First-principles data

Formula; Theory; Smallest cross-interface atomic separation [Å]; Interfacial dipole shift [eV]
Pm-3m MgPd(110) on R-3m Ba2PCl(10-14); r2SCAN+rVV10; 2.60; 1.75
ScPd₃(100) on a CuSbS₂(001) substrate; r2SCAN+rVV10; 2.48; 0.59
Cu₃Au(111) on a Sc₂O₂S(0001) substrate; r2SCAN+rVV10; 2.07; 1.04
SrPd₅(0001) on a PdF₄(100) substrate; r2SCAN+rVV10; 2.08; -5.40